DFT results

[hybrid DFT (HSE06)] Ga vacancy near the interface between HfO2 and GaN(0001), 0.9 Å inside GaN from its Ga-polar (0001) interface with HfO2 (interface 1), bonded to 3 N and 1 O (remark: one site in one model; this method missed its lab check): Franck–Condon (vertical) charge transition level, -2 → -3, above the GaN valence band edge = 2.85 eV, lattice relaxation energy following the vertical -2 → -3 transition = 0.78 eV, Franck–Condon (vertical) charge transition level, -3 → -2, above the GaN valence band edge = 1.41 eV, lattice relaxation energy following the vertical -3 → -2 transition = 0.65 eV, mass-weighted distortion ΔQ (-2/-3) = 2.5 amu^½ Å
[hybrid DFT (HSE06)] Ga vacancy near the interface between Al2SiO5 and GaN(0001), GaN side of interface 2, the N-face (000-1) of GaN facing Al2SiO5, 1.5 Å in, 4 N neighbours (remark: one site in one model; a metastable level; this method missed its lab check; includes rebonding): Franck–Condon (vertical) charge transition level, 0 → -1, above the GaN valence band edge = 2.52 eV, lattice relaxation energy following the vertical 0 → -1 transition = 1.08 eV, Franck–Condon (vertical) charge transition level, -1 → 0, above the GaN valence band edge = 0.67 eV, lattice relaxation energy following the vertical -1 → 0 transition = 0.78 eV, mass-weighted distortion ΔQ (0/-1) = 3.0 amu^½ Å
[hybrid DFT (HSE06)] Si substituting for Ga near the SiO2/GaN interfaces on both polar faces, 3.3 Å into GaN from interface 1, Ga-polarity (0001) face of GaN touching SiO2, 4 bonds to N (remark: one site in one model; this method missed its lab check): Franck–Condon (vertical) charge transition level, 0 → +1, above the GaN valence band edge = 1.85 eV, lattice relaxation energy following the vertical 0 → +1 transition = 1.09 eV, mass-weighted distortion ΔQ (+1/0) = 3.8 amu^½ Å